{"compound": "Cd6S3SeTe2", "space_group": "P3m1", "method": "PET-OMAD-S (machine-learned potential)", "lowest optical phonon at the zone centre (negative if imaginary) [cm⁻¹]": 20.97}
{"compound": "InAl2N3", "space_group": "P63mc", "method": "r2SCAN meta-GGA", "lowest optical phonon at the zone centre (negative if imaginary) [cm⁻¹]": 61.25, "mean electronic relative permittivity": 5.112, "long-wavelength refractive index (mean over directions)": 2.261}
{"compound": "C11b CuHf2", "system": "+0.8% biaxial strain in the (001) plane", "method": "DFT (PBEsol)", "lowest optical phonon at the zone centre (negative if imaginary) [cm⁻¹]": 125.8}
{"compound": "NbTaK2O6", "space_group": "P4/mmm, no. 123", "method": "DFT (PBEsol)", "lowest optical phonon at the zone centre (negative if imaginary) [cm⁻¹]": -172.5, "mean electronic relative permittivity": 6.019, "long-wavelength refractive index (mean over directions)": 2.454, "lab value": "KTa0.5Nb0.5O3 (alloy): refractive index = 2.275 (film, at 488 nm)"}
{"compound": "wurtzite GaAs", "space_group": "P63mc, no. 186", "system": "+1.2% biaxial strain in the (0001) plane", "method": "r2SCAN meta-GGA", "lowest optical phonon at the zone centre (negative if imaginary) [cm⁻¹]": 60.94}
{"compound": "Al2TaTi", "space_group": "P4/mmm, no. 123", "method": "DFT (PBE)", "lowest optical phonon at the zone centre (negative if imaginary) [cm⁻¹]": 128.6}
{"compound": "CuPt-ordered InGaSb2", "space_group": "R3m", "system": "+2% biaxial strain in the (0001) plane, other dimensions held", "method": "DFT (PBEsol)", "lowest optical phonon at the zone centre (negative if imaginary) [cm⁻¹]": 36.83}
{"compound": "CuRb5Se3", "space_group": "P-62m, no. 189", "system": "+3% biaxial strain in the (11-20) plane, other dimensions held", "method": "DFT (PBE)", "lowest optical phonon at the zone centre (negative if imaginary) [cm⁻¹]": 29.75}
{"compound": "HfO2", "space_group": "P42/nmc", "system": "+1% biaxial strain in the (110) plane", "method": "CHGNet 0.3.0+D3(BJ) (machine-learned potential)", "lowest optical phonon at the zone centre (negative if imaginary) [cm⁻¹]": -83.73}
{"compound": "ZrVRuSi2", "space_group": "I-4m2", "method": "SevenNet-0 (machine-learned potential)", "lowest optical phonon at the zone centre (negative if imaginary) [cm⁻¹]": 128.4}
{"compound": "InGaAsSb", "space_group": "Pmm2", "system": "+2.4% biaxial strain in the (001) plane, other dimensions held", "method": "DFT (PBE)", "lowest optical phonon at the zone centre (negative if imaginary) [cm⁻¹]": 52.29}
{"compound": "As2Te2S", "space_group": "R3m, no. 160", "method": "MACE-MPA-0+D3(BJ) (machine-learned potential)", "lowest optical phonon at the zone centre (negative if imaginary) [cm⁻¹]": 12.57}
{"compound": "WSSe", "space_group": "P-3m1, no. 164", "system": "-2.4% uniaxial strain along [1-100]", "method": "PET-MAD-S 1.6+D3(BJ) (machine-learned potential)", "lowest optical phonon at the zone centre (negative if imaginary) [cm⁻¹]": 19.60}
{"compound": "B11 TiAg", "space_group": "P4/nmm", "system": "+1.5% uniaxial strain along [100]", "method": "PET-MAD-S 1.6 (machine-learned potential)", "lowest optical phonon at the zone centre (negative if imaginary) [cm⁻¹]": 102.6}
{"compound": "TiWO4", "space_group": "Cmmm, no. 65", "method": "PET-MAD-S 1.6 (machine-learned potential)", "lowest optical phonon at the zone centre (negative if imaginary) [cm⁻¹]": 109.2}
{"compound": "anatase TiO2", "space_group": "I41/amd", "system": "+3% biaxial strain in the (001) plane", "method": "PET-MAD-S 1.6 (machine-learned potential)", "lowest optical phonon at the zone centre (negative if imaginary) [cm⁻¹]": -35.84}
{"compound": "ordered Ge0.25Si0.75", "space_group": "P-4m2, no. 115", "method": "GFN1-xTB (tight binding)", "lowest optical phonon at the zone centre (negative if imaginary) [cm⁻¹]": 101.0}
{"compound": "TiGe3O8", "space_group": "Immm, no. 71", "system": "on the lattice of SiGe3O8", "method": "DFT (PBEsol)", "lowest optical phonon at the zone centre (negative if imaginary) [cm⁻¹]": 82.81, "mean electronic relative permittivity": 4.931, "long-wavelength refractive index (mean over directions)": 2.221}
{"compound": "GeS", "system": "two-dimensional structure, +1.5% biaxial strain in its plane", "method": "DFT (PBE)", "remark": "doubtful: it relaxed to a cell whose proportions differ from the given one's by over 8%", "lowest optical phonon at the zone centre (negative if imaginary) [cm⁻¹]": 89.47}
{"compound": "cubic perovskite TiSrO3", "system": "+1.5% biaxial strain in the (001) plane", "method": "PET-OMat-S (machine-learned potential)", "lowest optical phonon at the zone centre (negative if imaginary) [cm⁻¹]": -206.0}
{"compound": "ordered W0.5Mo0.5O2", "space_group": "P-6m2, no. 187", "system": "-3% biaxial strain in the (0001) plane, other dimensions held", "method": "PET-OMat-S+D3(BJ) (machine-learned potential)", "lowest optical phonon at the zone centre (negative if imaginary) [cm⁻¹]": 26.99}
{"compound": "Ag2CuAl9", "space_group": "P4/mmm", "method": "PET-OMat-S (machine-learned potential)", "lowest optical phonon at the zone centre (negative if imaginary) [cm⁻¹]": 22.86}
{"compound": "AlAg", "space_group": "P-6m2, no. 187", "method": "EAM (force field)", "remark": "doubtful: it relaxed to a cell whose proportions differ from the given one's by over 8%", "lowest optical phonon at the zone centre (negative if imaginary) [cm⁻¹]": 93.21}
{"compound": "2H-NbLiS2", "system": "at 2 GPa", "method": "DFT (PBE)", "lowest optical phonon at the zone centre (negative if imaginary) [cm⁻¹]": 61.67, "mean electronic relative permittivity": 12.09, "long-wavelength refractive index (mean over directions)": 3.477}